Computed values

Calculations on AuInSe2 (space group P3m1) with SevenNet-l3i5 (machine-learned potential) yield a shear modulus (Hill average) of 6.44 GPa, a Young's modulus (Hill average) of 18.20 GPa, an elastic constant C11 of 71.60 GPa, an elastic constant C12 of 50.93 GPa, an elastic constant C13 of 27.10 GPa and an elastic constant C33 of 28.17 GPa.
With PET-OMat-S (machine-learned potential), we obtain for gamma-TiAl a shear modulus (Hill average) of 62.21 GPa, a Young's modulus (Hill average) of 157.2 GPa, a Poisson's ratio (Hill average) of 0.264, a longitudinal speed of sound in a polycrystal of 7.118 km/s, a transverse speed of sound in a polycrystal of 4.031 km/s and an elastic Debye temperature of 527.1 K. As measured, TiAl (γ, P4/mmm) has a shear modulus of 70.1 GPa, a Young's modulus of 175 GPa and a Poisson's ratio of 0.238.
Calculations on hexagonal Na3Sb (space group P63/mmc) with DFT-LDA yield a shear modulus (Hill average) of 14.18 GPa, a Young's modulus (Hill average) of 35.25 GPa, an elastic constant C11 of 48.68 GPa, an elastic constant C12 of 17.07 GPa and an elastic constant C13 of 4.91 GPa.
Calculations on ordered InP$_{0.25}$Sb$_{0.75}$ (space group Cm) with PET-OMAD-S (machine-learned potential) yield a shear modulus (Hill average) of 19.40 GPa, a Young's modulus (Hill average) of 51.00 GPa, a Poisson's ratio (Hill average) of 0.314, a Vickers hardness (empirical estimate) of 2.929 GPa, a longitudinal speed of sound in a polycrystal of 3.598 km/s and a transverse speed of sound in a polycrystal of 1.872 km/s.
Calculations on 2H-Si$_{0.5}$Ge$_{0.5}$ with GFN1-xTB (tight binding) yield a shear modulus (Hill average) of 37.49 GPa, a Young's modulus (Hill average) of 96.56 GPa and an energy relative to the Cm structure of 27.69 meV/atom.
Calculations on Ga$_{2}$NP (space group P-4m2) with DFT (PBE) yield a shear modulus (Hill average) of 65.14 GPa, a Young's modulus (Hill average) of 163.0 GPa, an elastic constant C11 of 213.4 GPa, an elastic constant C12 of 43.10 GPa and an elastic constant C13 of 80.59 GPa.
With SevenNet-l3i5 (machine-learned potential), we obtain for LaFeSe$_{3}$ (space group Pm-3m) a shear modulus (Hill average) of 19.81 GPa, a Young's modulus (Hill average) of 54.34 GPa, an elastic constant C11 of 119.9 GPa, an elastic constant C12 of 45.66 GPa, an elastic constant C44 of 12.66 GPa and a Poisson's ratio (Hill average) of 0.371.
Calculations on PtIrGe (space group F-43m) with PET-OMat-S (machine-learned potential) yield a shear modulus (Hill average) of 69.37 GPa, a Young's modulus (Hill average) of 186.5 GPa, an elastic constant C11 of 286.8 GPa, an elastic constant C12 of 189.7 GPa, an elastic constant C13 of 121.7 GPa and an elastic constant C33 of 355.8 GPa.
With SevenNet-0 (machine-learned potential), we obtain for TiNbWN$_{3}$ (space group P3m1) a shear modulus (Hill average) of 62.53 GPa, a Young's modulus (Hill average) of 175.3 GPa, an elastic constant C11 of 419.0 GPa, an elastic constant C12 of 270.2 GPa, an elastic constant C13 of 240.7 GPa and an elastic constant C33 of 357.9 GPa.
Calculations on fcc Fe (space group Fm-3m) with MACE-MPA-0 (machine-learned potential) (remark: not the ground state) yield a shear modulus (Hill average) of 75.54 GPa, a Young's modulus (Hill average) of 162.1 GPa, an elastic constant C11 of 113.5 GPa, an elastic constant C12 of 38.09 GPa, an elastic constant C44 of 119.9 GPa and a Poisson's ratio (Hill average) of 0.073. When it is measured, the Young's modulus is 120 GPa (austenite (fcc), 1185 K, dynamic technique), the C11 is 154 GPa (fcc, 1428 K), the C12 is 122 GPa (γ (fcc), single crystal, 1428 K, adiabatic, approximate) and the C44 is 77 GPa (fcc, 1428 K). When Fe (Im-3m) is measured, the Poisson's ratio is 0.3 (298 K). When Fe (α, Im-3m) is measured, the shear modulus is 82 GPa (293 K).
Calculations on Ga$_{3}$SbAs$_{2}$ (space group P3m1) with SevenNet-0 (machine-learned potential) yield a shear modulus (Hill average) of 18.69 GPa, a Young's modulus (Hill average) of 49.50 GPa, an elastic constant C11 of 75.85 GPa, an elastic constant C12 of 34.11 GPa, an elastic constant C13 of 30.78 GPa and an elastic constant C33 of 78.49 GPa.
Calculations on ZrPbSi3Ge5 (space group P1) with PET-OMat-S (machine-learned potential) yield a shear modulus (Hill average) of 20.00 GPa, a Young's modulus (Hill average) of 53.39 GPa, a Poisson's ratio (Hill average) of 0.335, a longitudinal speed of sound in a polycrystal of 3.812 km/s, a transverse speed of sound in a polycrystal of 1.901 km/s and an elastic Debye temperature of 225.3 K.
Calculations on ordered GeSe$_{0.5}$S$_{0.5}$ (space group P4/mmm) with DFT (PBEsol) yield a shear modulus (Hill average) of 51.16 GPa, a Young's modulus (Hill average) of 123.2 GPa, an elastic constant C11 of 135.2 GPa, an elastic constant C12 of 65.39 GPa, an elastic constant C13 of 7.24 GPa and an elastic constant C33 of 193.1 GPa.
Calculations on cubic PbTiO$_{3}$ (space group Pm-3m) with DFT-LDA yield a shear modulus (Hill average) of 105.1 GPa, a Young's modulus (Hill average) of 269.3 GPa, an elastic constant C11 of 347.4 GPa, an elastic constant C12 of 133.8 GPa and an elastic constant C44 of 104.0 GPa. In experiments on PbTiO3 (Pm-3m), the C11 is 234 GPa (cubic paraelectric, 783 K) and the C44 is 62 GPa (cubic paraelectric, 783 K). In experiments on PbTiO3 (P4mm), the Young's modulus is 81 GPa (298 K).
Calculations on ε-InSe with PET-OMat-S+D3(BJ) (machine-learned potential) yield a shear modulus (Hill average) of 14.95 GPa, a Young's modulus (Hill average) of 38.30 GPa, an elastic constant C11 of 62.91 GPa, an elastic constant C12 of 23.50 GPa, an elastic constant C13 of 14.44 GPa and an elastic constant C33 of 40.97 GPa.
Calculations on Cu2ScAlO4 (space group P-3m1) with DFT (PBE) yield a shear modulus (Hill average) of 54.48 GPa, a Young's modulus (Hill average) of 145.4 GPa, an elastic constant C11 of 214.5 GPa, an elastic constant C12 of 74.87 GPa and an elastic constant C13 of 94.63 GPa.